First-principles data

Within r2SCAN+rVV10, C18H18N2O8 (P-1) is found to have a shortest H–O distance of 0.99 Å, a shortest C–H distance of 1.08 Å, a shortest C–O distance of 1.22 Å, a shortest C–N distance of 1.34 Å and a C–C nearest-neighbor distance of 1.38 Å.

SrMgPdGa2 (No. 44) was studied in r²SCAN, where its mean Bader atomic volume of strontium equals 19.5 Å3, its mean Bader atomic volume of magnesium equals 7.3 Å3, its mean Bader atomic volume of palladium equals 29.8 Å3 and its mean Bader atomic volume of gallium equals 25.4 Å3.

Within r²SCAN, La9Al3O2 (P-3m1) is found to have a product of resistivity and electron mean free path along the least favourable axis of 25.7 ×10⁻¹⁶ Ω m².

SiC (P63mc) was studied in r2SCAN shifted to the HSE06 gap, where its absorption threshold for vertical transitions at α = 1 μm⁻¹ equals 4.64 eV, its calculated absorption edge offset above E_g equals 1.78 eV, its absorption threshold for vertical transitions at α = 10 μm⁻¹ equals 5.37 eV, its absorption coefficient at 589 nm from direct transitions equals 0.00 per μm and its ideal PCE at 0.5 μm absorber thickness (direct transitions only) equals 0.0 %.

Within r²SCAN, Tl2Cu2SnS4 (No. 72) is found to have a V_zz(Tl) of 7.56 ×10²¹ V/m², a (V_xx − V_yy)/V_zz at the Tl site of 0.47, a V_zz(Cu) of -3.49 ×10²¹ V/m², a (V_xx − V_yy)/V_zz at the Cu site of 0.94, a magnitude of the Cu quadrupole coupling constant of 18.5 MHz and a maximum copper nuclear quadrupole resonance (NQR) frequency of 10.5 MHz.

CsDyS2 (No. 166) was studied in r2SCAN+rVV10, where its magnitude of the S quadrupole coupling constant equals 0.396 MHz and its maximum sulfur nuclear quadrupole resonance (NQR) frequency equals 0.198 MHz.

Ca8Rh2Zn (No. 8) was studied in r²SCAN, where its ω_p equals 2.33 eV, its RMS Fermi velocity equals 3.38 ×10⁵ m/s, its ρ·λ equals 32.6 ×10⁻¹⁶ Ω m², its lowest free-carrier plasma energy equals 2.29 eV, its ħω_p (max) equals 2.38 eV and its ρλ along the most favorable axis equals 30.6 ×10⁻¹⁶ Ω m².

C11H8N4O7 (P-1) was studied in HSE06, where its calculated band-gap energy equals 2.75 eV.

Within r2SCAN+rVV10, Y2SbTe (R3m) is found to have an unscreened intraband plasma energy of 2.92 eV, a minimum Drude plasma frequency over polarization directions of 1.67 eV, a ħω of the lowest plasmon of 15.26 eV, an interband transition threshold of 0.71 eV, an α_s (opaque sample) of 64 % and a T_vis of a 10 nm film of 50 %.

Y3MgN (No. 65) was studied in r²SCAN, where its ε″ (interband, 0.5 eV) equals 37, its ε″ (interband, 0.75 eV) equals 31, its ε″ (interband, 1 eV) equals 23, its ε″ (interband, 1.25 eV) equals 17, its ε″ (interband, 1.5 eV) equals 14 and its ε″ (interband, 2 eV) equals 16.

Rb2CuF6 (I4/mmm) was studied in r²SCAN, where its mean Bader atomic volume of rubidium equals 24.5 Å3, its mean Bader atomic volume of copper equals 6.3 Å3 and its mean Bader atomic volume of fluorine equals 15.3 Å3.

Within r²SCAN, Mg2Rh4GaGe (No. 123) is found to have a C11 of 306 GPa, a C12 of 114 GPa, a C13 of 119 GPa, a C33 of 299 GPa, a C44 of 94.6 GPa and a C66 of 90.6 GPa.

Au3In2Sn2 (No. 12) was studied in r²SCAN, where its reflectance dip wavelength equals 700 nm and its reflectivity at the dip equals 70 %.

Zr2Ni9In (No. 123) was studied in r²SCAN, where its C11 equals 254 GPa, its C12 equals 148 GPa, its C13 equals 147 GPa, its C33 equals 254 GPa, its C44 equals 109 GPa and its C66 equals 105 GPa.

Within HSE06, CsNaMnCl4 (No. 11) is found to have a calculated band-gap energy of 5.37 eV.

Cu2PdGe (Fmmm) was studied in r²SCAN, where its absorption cross section per particle volume (C_abs/V) for a small sphere immersed in water, 400 to 700 nm equals 23 μm²/μm³ and its absorption cross section per particle volume (C_abs/V) for a small sphere immersed in water, 700 to 1350 nm equals 3.9 μm²/μm³.